aqueous Ge-Si scission with NH$_{2}$O⁻ as the etching species (Ge(OH)$_{3}$-SiH$_{3}$ cluster for SiGe), extra explicit waters: 3, etchant: 1 M, mechanism: associative; ωB97M-V/C-PCM//B3LYP-D4 (remark: this method missed its lab check); reactant-complex free energy at 25 °C, referenced to the free reactants: -26.6 kJ mol⁻¹; free energy of the Ge–O bond-forming transition state TS1 relative to the isolated reactants at 25 °C: -11.6 kJ mol⁻¹; ΔG for forming the first intermediate, an adduct, from the separate reactants at 25 °C: -16.3 kJ mol⁻¹; ΔG(isolated reactants → transition state 2) for cleavage of the Ge–Si bond at 25 °C: 68.4 kJ mol⁻¹; G(INT2) − G(separated reactants) at 25 °C (bond broken, new group on the center): 62.5 kJ mol⁻¹; ΔG‡ for H transfer via TS3 measured from the separated reactants at 25 °C: 62.1 kJ mol⁻¹
the aqueous cleavage of the Cd-Se bond of Cd(OH)(H2O)2-SeH (a cluster model of CdSe) by HF, 3 further explicit waters, etchant at 1 mol/L, a path on which the metal first binds the new group; r2SCAN-D4/SMD//B3LYP-D4 (remark: this method missed its lab check; includes the metal's uptake of water; the metal may hold too few waters); reactant-complex free energy at 25 °C, referenced to the free reactants: -47.2 kJ mol⁻¹; free energy of the Cd–F bond-forming transition state TS1 relative to the isolated reactants at 25 °C: -36.3 kJ mol⁻¹; intermediate free energy referenced to the free reactants (bond not yet broken, entering group other than water bonded to the metal, 25 °C): -47.1 kJ mol⁻¹; relative free energy of the second TS (reference: separated reactants), Cd–O bond forming as the Cd–Se bond breaks, 25 °C: 15.2 kJ mol⁻¹; free energy of the product complex with respect to the isolated reactants at 25 °C: 3.1 kJ mol⁻¹
aqueous reaction Si(NHSiH$_{3}$)$_{2}$(NH$_{2}$)-NH$_{2}$ + H$_{2}$F$_{3}$⁻ (Si–N scission, SiN_x cluster model), extra explicit waters: 3, etchant: 1 M, mechanism: associative; r2SCAN-D4/SMD//B3LYP-D4 (remark: this method missed its lab check); reactant-complex free energy at 25 °C, referenced to the free reactants: -8.7 kJ mol⁻¹; free energy of the Si–F bond-forming transition state TS1 relative to the isolated reactants at 25 °C: 6.9 kJ mol⁻¹; Gibbs free energy of the intermediate (adduct) relative to the separated reactants at 25 °C: -50.9 kJ mol⁻¹; ΔG(isolated reactants → transition state 2) for cleavage of the Si–N bond at 25 °C: -26.3 kJ mol⁻¹; free energy of the product complex with respect to the isolated reactants at 25 °C: -99.7 kJ mol⁻¹
aqueous oxidation of the Si-As bond of SiH2(OH)-AsH2 (a cluster model of arsenic-doped silicon) by H2O2 with NH3, 3 extra explicit H2O, preassociated etchant at 1 mol/L, multistep oxidation; ωB97M-V/SMD//B3LYP-D4 (remark: this method missed its lab check); reactant-complex free energy at 25 °C, referenced to the free reactants: 22.0 kJ mol⁻¹; Gibbs free energy of the first transition state (Si-O bond formation and H transfer) relative to the separated reactants at 25 °C: 47.1 kJ mol⁻¹; Gibbs free energy of the intermediate (adduct) relative to the separated reactants at 25 °C: 31.8 kJ mol⁻¹; Gibbs free energy of TS2 (As–O bond formation, Si–As and O–O bond cleavage, H transfer) relative to the separated reactants at 25 °C: 57.7 kJ mol⁻¹; free energy of the product complex with respect to the isolated reactants at 25 °C: -368.9 kJ mol⁻¹
aqueous cleavage of the Si-O bond of Si(OH)3-OPO(OH)2 (a cluster model of phosphosilicate glass) by HO2⁻ (keeping its O-O bond), extra explicit waters: 3, etchant: 1 M, mechanism: associative; LC-ωPBE-D3(BJ)/SMD//B3LYP-D4 (remark: this method missed its lab check); reactant-complex free energy at 25 °C, referenced to the free reactants: -90.8 kJ mol⁻¹; free energy of TS1 with respect to the isolated reactants at 25 °C (Si–O formation with 2 H transfers): -29.8 kJ mol⁻¹; Gibbs free energy of the intermediate (adduct) relative to the separated reactants at 25 °C: -51.5 kJ mol⁻¹; ΔG(isolated reactants → transition state 2) for cleavage of the Si–O bond at 25 °C: -38.1 kJ mol⁻¹; free energy of the product complex with respect to the isolated reactants at 25 °C: -68.5 kJ mol⁻¹
the aqueous oxidation of the Zn-S bond of Zn(OH)(H2O)2-SH (a cluster model of ZnS) by Br2, 3 further explicit waters, etchant at 1 mol/L, multistep oxidation; PBE0-D3(BJ)/SMD//B3LYP-D4 (remark: this method missed its lab check; includes the metal's uptake of water; the metal may hold too few waters); reactant-complex free energy at 25 °C, referenced to the free reactants: -2.2 kJ mol⁻¹; free energy of the S–Br bond-forming transition state TS1 relative to the isolated reactants at 25 °C: 4.4 kJ mol⁻¹; Gibbs free energy of Int-1 referenced to reactants at infinite separation, bond whole, no new group besides water on the metal, T = 25 °C: -57.4 kJ mol⁻¹; second-intermediate Gibbs free energy relative to the reactant asymptote, with the bond whole and no new group other than water on the metal after the oxidant has split, 25 °C: -150.4 kJ mol⁻¹; Gibbs energy of the third intermediate relative to the separated reactants (with the bond whole and a new group other than water on the metal after the oxidant has split, 25 °C): -171.6 kJ/mol; free energy of the Zn–S bond-breaking transition state TS4 relative to the isolated reactants at 25 °C: -120.8 kJ mol⁻¹
water-induced Si–N bond scission in aqueous SiF$_{3}$-NHSi(CH$_{3}$)$_{3}$ (a molecular model of SiCN), associative route in pure H₂O, 3 explicit waters in addition to the reactants; ωB97M-V/C-PCM//B3LYP-D4 (remark: this method missed its lab check); reactant-complex free energy at 25 °C, referenced to the free reactants: 28.8 kJ mol⁻¹; free energy of the Si–O bond-forming transition state TS1 relative to the isolated reactants at 25 °C: 35.1 kJ mol⁻¹; ΔG for forming the first intermediate, an adduct, from the separate reactants at 25 °C: 21.1 kJ mol⁻¹; Gibbs free energy of the second intermediate (adduct) relative to the separated reactants at 25 °C: 37.2 kJ mol⁻¹; free energy of adduct intermediate IM3 with respect to the isolated reactants at 25 °C: -15.4 kJ mol⁻¹; free energy of the product complex with respect to the isolated reactants at 25 °C: -56.5 kJ mol⁻¹
aqueous Si(OSiH$_{3}$)$_{2}$F-OSiH$_{3}$ + H$_{3}$PO$_{4}$ + H$_{3}$O⁺ reaction (Si–O cleavage, SiO$_{2}$ cluster model), extra explicit H2O: 3, etchant: 1 mol/L, preassociated, mechanism: associative; LC-ωPBE-D3(BJ)/SMD//B3LYP-D4 (remark: this method missed its lab check); reactant-complex free energy at 25 °C, referenced to the free reactants: 25.4 kJ mol⁻¹; free energy of the Si–O bond-forming transition state TS1 relative to the isolated reactants at 25 °C: 61.0 kJ mol⁻¹; ΔG for forming the first intermediate, an adduct, from the separate reactants at 25 °C: 48.6 kJ mol⁻¹; ΔG‡(TS2, H transfer) measured from the separated reactants at 25 °C: 57.7 kJ mol⁻¹; Gibbs free energy of TS3 (Si-O bond cleavage) relative to the separated reactants at 25 °C: 66.3 kJ mol⁻¹
Ge–O bond cleavage in Ge(OH)$_{3}$-OSiH$_{3}$, a cluster model of oxidized SiGe, via acidic hydrolysis with H$_{3}$O⁺ in aqueous solution, extra explicit waters: 2, etchant: 1 M, mechanism: associative; ωB97M-V/SMD//B3LYP-D4 (remark: this method missed its lab check; probably too high, as the hydronium must stay beside the bond); reactant-complex free energy at 25 °C, referenced to the free reactants: 24.9 kJ mol⁻¹; ΔG for forming the first intermediate, an adduct, from the separate reactants at 25 °C: 40.3 kJ mol⁻¹; ΔG‡(TS2, H transfer) measured from the separated reactants at 25 °C: 55.5 kJ mol⁻¹; Gibbs free energy of the second intermediate (adduct) relative to the separated reactants at 25 °C: 42.5 kJ mol⁻¹; relative Gibbs energy of TS3 (Ge-O scission and H transfer, 25 °C, separated reactants = 0): 50.1 kJ mol⁻¹; free energy of the product complex with respect to the isolated reactants at 25 °C: 39.7 kJ mol⁻¹
the aqueous cleavage of the Ga-N bond of Ga(OH)F(H2O)-NHGa(OH)2(H2O) (a cluster model of GaN) by OH⁻, 3 further explicit waters, etchant at 1 mol/L, hydrolysis; ωB97M-V/C-PCM//B3LYP-D4 (remark: this method missed its lab check; includes the metal's uptake of water; the metal may hold too few waters; forms with a further bridge, which can be much lower, were left out); reactant-complex free energy at 25 °C, referenced to the free reactants: -62.1 kJ mol⁻¹; G(TS) − ΣG(isolated reactants) for Ga–N bond cleavage at 25 °C: -18.7 kJ mol⁻¹; free energy of the product complex with respect to the isolated reactants at 25 °C: -76.7 kJ mol⁻¹
the aqueous cleavage of the B-N bond of B(NH2)2-NHB(NH2)2 (a cluster model of boron nitride) by water, 3 further explicit waters, in pure water, associative path; ωB97M-V/SMD//B3LYP-D4 (remark: this method missed its lab check); reactant-complex free energy at 25 °C, referenced to the free reactants: 14.6 kJ mol⁻¹; free energy of the B–O bond-forming transition state TS1 relative to the isolated reactants at 25 °C: 96.9 kJ mol⁻¹; ΔG for forming the first intermediate, an adduct, from the separate reactants at 25 °C: 18.5 kJ mol⁻¹; Gibbs free energy of the second intermediate (adduct) relative to the separated reactants at 25 °C: 48.0 kJ mol⁻¹; free energy of adduct intermediate IM3 with respect to the isolated reactants at 25 °C: 37.9 kJ mol⁻¹; free energy of the B–N bond-breaking transition state TS4 relative to the isolated reactants at 25 °C: 39.8 kJ mol⁻¹
Si–O bond-breaking reaction of the SiO$_{2}$ model cluster Si(OSiH$_{3}$)(OH)$_{2}$-OH with HF and H$_{3}$PO$_{4}$ in water, extra explicit H2O: 3, etchant: 1 mol/L, preassociated, mechanism: associative; LC-ωPBE-D3(BJ)/SMD//B3LYP-D4 (remark: this method missed its lab check); reactant-complex free energy at 25 °C, referenced to the free reactants: 23.9 kJ mol⁻¹; Gibbs free energy of the first transition state (Si-F bond formation and H transfer) relative to the separated reactants at 25 °C: 58.2 kJ mol⁻¹; ΔG for forming the first intermediate, an adduct, from the separate reactants at 25 °C: 32.6 kJ mol⁻¹; ΔG‡(TS2, H transfer) measured from the separated reactants at 25 °C: 36.0 kJ mol⁻¹; Gibbs free energy of the second intermediate (adduct) relative to the separated reactants at 25 °C: 36.1 kJ mol⁻¹; Gibbs free energy of TS3 (Si-O bond cleavage) relative to the separated reactants at 25 °C: 51.4 kJ mol⁻¹
aqueous cleavage of the Si-O bond of Si(OH)3-OB(OH)3⁻ (a cluster model of borosilicate glass) by F⁻ with NH4⁺, extra explicit H2O: 3, etchant: 1 mol/L, preassociated, mechanism: associative; ωB97M-V/C-PCM//B3LYP-D4 (remark: this method missed its lab check); reactant-complex free energy at 25 °C, referenced to the free reactants: -10.5 kJ mol⁻¹; free energy of the Si–F bond-forming transition state TS1 relative to the isolated reactants at 25 °C: 38.5 kJ mol⁻¹; ΔG for forming the first intermediate, an adduct, from the separate reactants at 25 °C: 26.1 kJ mol⁻¹; Gibbs free energy of the second intermediate (adduct) relative to the separated reactants at 25 °C: 20.2 kJ mol⁻¹; Gibbs free energy of TS3 (Si-O bond cleavage) relative to the separated reactants at 25 °C: 27.7 kJ mol⁻¹; free energy of the product complex with respect to the isolated reactants at 25 °C: 21.6 kJ mol⁻¹
aqueous cleavage of the Sn-O bond of Sn(OH)3-OGa(OH)2(H2O) (a cluster model of an oxide of In, Ga, Zn or Sn, such as IGZO or ITO) by acid hydrolysis with H3O⁺, 1 M etchant, +3 explicit H2O, hydrolytic cleavage; PBE0-D3(BJ)/SMD//B3LYP-D4 (remark: this method missed its lab check; includes the metal's uptake of water; the metal may hold too few waters; forms with a further bridge, which can be much lower, were left out); reactant-complex free energy at 25 °C, referenced to the free reactants: -63.5 kJ mol⁻¹; G(TS) − ΣG(isolated reactants) for Sn–O bond cleavage at 25 °C: -18.8 kJ mol⁻¹
cleavage of the Si–O bond in the Ga silicate model cluster SiF$_{3}$-OGa(OH)$_{2}$(H$_{2}$O) by aqueous HF in the presence of H$_{3}$O⁺, extra explicit H2O: 3, etchant: 1 mol/L, preassociated, mechanism: associative; r2SCAN-D4/SMD//B3LYP-D4 (remark: this method missed its lab check; includes the metal's uptake of water; the metal may hold too few waters; forms with a further bridge, which can be much lower, were left out); reactant-complex free energy at 25 °C, referenced to the free reactants: -54.6 kJ mol⁻¹; free energy of the Si–F bond-forming transition state TS1 relative to the isolated reactants at 25 °C: -33.6 kJ mol⁻¹; ΔG for forming the first intermediate, an adduct, from the separate reactants at 25 °C: -52.0 kJ mol⁻¹; free energy of the second transition state (2 hydrogen transfers) with respect to the isolated reactants at 25 °C: -34.8 kJ mol⁻¹; Gibbs free energy of the second intermediate (adduct) relative to the separated reactants at 25 °C: -40.1 kJ mol⁻¹; relative Gibbs energy of TS3 at 25 °C (Si-O bond formation and H transfer, separated reactants = 0): -28.4 kJ mol⁻¹
aqueous cleavage of the Si-O bond of Si(CH=CH2)(CH3)2-OSiH3 (a cluster model of a silylated oxide or low-k film) by F⁻, extra explicit waters: 3, etchant: 1 M, mechanism: associative; r2SCAN-D4/SMD//B3LYP-D4 (remark: this method missed its lab check); reactant-complex free energy at 25 °C, referenced to the free reactants: 32.1 kJ mol⁻¹; free energy of the Si–F bond-forming transition state TS1 relative to the isolated reactants at 25 °C: 84.7 kJ mol⁻¹; Gibbs free energy of the intermediate (adduct) relative to the separated reactants at 25 °C: 70.5 kJ mol⁻¹; ΔG(isolated reactants → transition state 2) for cleavage of the Si–O bond at 25 °C: 71.2 kJ mol⁻¹; free energy of the product complex with respect to the isolated reactants at 25 °C: 48.8 kJ mol⁻¹
aqueous cleavage of the Si-H bond of Si-H at a corner of a ten-atom cage cut from silicon and capped with H, as on a (111) face (a cluster model of silicon) by acid hydrolysis with H3O⁺, adduct-free direct pathway, 1 M etchant, 3 added explicit waters; PBE0-D3(BJ)/SMD//B3LYP-D4 (remark: this method missed its lab check; probably too high, as the hydronium must stay beside the bond); reactant-complex free energy at 25 °C, referenced to the free reactants: 28.5 kJ mol⁻¹; Gibbs energy of activation Δ‡G from separated reactants (silicon–oxygen bond formation, silicon–hydrogen bond cleavage and 2 hydrogen transfers, T = 25 °C): 174.2 kJ mol⁻¹; free energy of the product complex with respect to the isolated reactants at 25 °C: 2.0 kJ mol⁻¹
SiH$_{3}$-SiH$_{3}$ + F⁻ in water, Si-Si bond cleavage (cluster model of silicon), no extra explicit H2O, [etchant] = 1 M, associative mechanism; PBE0-D3(BJ)/SMD//B3LYP-D4 (remark: this method missed its lab check; with so few waters the separated reactants lie too high, so the etchant seems too reactive); reactant-complex free energy at 25 °C, referenced to the free reactants: 12.8 kJ mol⁻¹; free energy of the Si–F bond-forming transition state TS1 relative to the isolated reactants at 25 °C: 20.1 kJ mol⁻¹; Gibbs free energy of the intermediate (adduct) relative to the separated reactants at 25 °C: -26.6 kJ mol⁻¹; free energy of the product complex with respect to the isolated reactants at 25 °C: 17.2 kJ mol⁻¹
H$_{3}$PO$_{4}$-mediated Hf–O bond scission in the HfO$_{2}$ model cluster HfF$_{3}$-OHf(OH)$_{3}$ in water, plus 3 explicit H2O, etchant conc. 1 M, route beginning with attachment of the incoming group to the metal; PBE0-D3(BJ)/SMD//B3LYP-D4 (remark: this method missed its lab check; includes the metal's uptake of water; the metal may hold too few waters; forms with a further bridge, which can be much lower, were left out); reactant-complex free energy at 25 °C, referenced to the free reactants: -92.9 kJ mol⁻¹; ΔG of the first intermediate (bond unbroken, new non-aqua ligand on the metal) vs. separated reactants at 25 °C: -129.4 kJ mol⁻¹; ΔG‡(TS2, H transfer) measured from the separated reactants at 25 °C: -115.3 kJ mol⁻¹; relative Gibbs energy ΔG of INT2 (bond uncleaved, incoming non-water group bound to the metal, 25 °C, separated reactants as zero): -137.9 kJ mol⁻¹; Gibbs free energy of TS3 (Hf-O bond cleavage) relative to the separated reactants at 25 °C: -93.9 kJ mol⁻¹; free energy of the product complex with respect to the isolated reactants at 25 °C: -109.9 kJ mol⁻¹
Si–N bond cleavage by F⁻ in the silicon nitride cluster model Si(NH$_{2}$)$_{2}$(OH)-NHSiH$_{3}$ in aqueous solution, etchant 1 mol dm⁻³, 1 additional explicit solvent water, associative mechanism; ωB97M-V/C-PCM//B3LYP-D4 (remark: this method missed its lab check; with so few waters the separated reactants lie too high, so the etchant seems too reactive); reactant-complex free energy at 25 °C, referenced to the free reactants: -0.2 kJ mol⁻¹; free energy of the Si–F bond-forming transition state TS1 relative to the isolated reactants at 25 °C: 24.4 kJ mol⁻¹; ΔG for forming the first intermediate, an adduct, from the separate reactants at 25 °C: 9.2 kJ mol⁻¹; ΔG‡(TS2, H transfer) measured from the separated reactants at 25 °C: 52.9 kJ mol⁻¹; Gibbs free energy of the second intermediate (adduct) relative to the separated reactants at 25 °C: 57.0 kJ mol⁻¹; free energy of the product complex with respect to the isolated reactants at 25 °C: 1.9 kJ mol⁻¹
Ti–O bond cleavage in Ti(OH)$_{3}$-OTi(OH)$_{3}$ (a cluster model of TiO$_{2}$) by F⁻ in aqueous solution, no additional explicit H2O molecules, 1 mol/L etchant, path in which the incoming group first binds to the metal; ωB97M-V/C-PCM//B3LYP-D4 (remark: this method missed its lab check; includes the metal's uptake of water; the metal may hold too few waters; with so few waters the separated reactants lie too high, so the etchant seems too reactive; forms with a further bridge, which can be much lower, were left out); reactant-complex free energy at 25 °C, referenced to the free reactants: -74.8 kJ mol⁻¹; free energy of the Ti–F bond-forming transition state TS1 relative to the isolated reactants at 25 °C: -57.2 kJ mol⁻¹; intermediate free energy referenced to the free reactants (bond not yet broken, entering group other than water bonded to the metal, 25 °C): -95.2 kJ mol⁻¹; ΔG(isolated reactants → transition state 2) for cleavage of the Ti–O bond at 25 °C: -47.5 kJ mol⁻¹; free energy of the product complex with respect to the isolated reactants at 25 °C: -57.7 kJ mol⁻¹
Si–N bond cleavage in the silicon nitride cluster model Si(NHSiH$_{3}$)(NH$_{2}$)$_{2}$-NH$_{2}$ by HF with H$_{3}$PO$_{4}$ in aqueous solution, extra explicit H2O: 3, etchant: 1 mol/L, preassociated, mechanism: associative; ωB97M-V/C-PCM//B3LYP-D4 (remark: this method missed its lab check); reactant-complex free energy at 25 °C, referenced to the free reactants: -4.6 kJ mol⁻¹; free energy of the Si–O bond-forming transition state TS1 relative to the isolated reactants at 25 °C: 13.6 kJ mol⁻¹; ΔG for forming the first intermediate, an adduct, from the separate reactants at 25 °C: -63.7 kJ mol⁻¹; Gibbs free energy of TS2 (Si–F bond formation with H transfer) relative to the separated reactants at 25 °C: 18.8 kJ mol⁻¹; Gibbs free energy of the second intermediate (adduct) relative to the separated reactants at 25 °C: -74.2 kJ mol⁻¹; free energy of adduct intermediate IM3 with respect to the isolated reactants at 25 °C: -87.9 kJ mol⁻¹
aqueous Sc(OH)F(H$_{2}$O)-OSc(OH)$_{2}$(H$_{2}$O) + HF + H$_{3}$O⁺ reaction (Sc–O cleavage, Sc$_{2}$O$_{3}$ cluster model), microsolvated by 3 additional H2O, c(preassociated etchant) = 1 mol/L, entering ligand first adds to the metal center; ωB97M-V/SMD//B3LYP-D4 (remark: this method missed its lab check; includes the metal's uptake of water; the metal may hold too few waters; forms with a further bridge, which can be much lower, were left out); reactant-complex free energy at 25 °C, referenced to the free reactants: -177.4 kJ mol⁻¹
aqueous oxidation of the Si-H bond of SiH3-H by peracetic acid with HF, one-step oxidation by 1 molar preassociated etchant with 3 added explicit waters; LC-ωPBE-D3(BJ)/SMD//B3LYP-D4 (remark: this method missed its lab check); reactant-complex free energy at 25 °C, referenced to the free reactants: 20.8 kJ mol⁻¹; Gibbs free energy of activation relative to the separated reactants at 25 °C (Si–O and H–O forming, Si–H and O–O breaking, 4 H transferred): 154.0 kJ mol⁻¹; free energy of the product complex with respect to the isolated reactants at 25 °C: -406.1 kJ mol⁻¹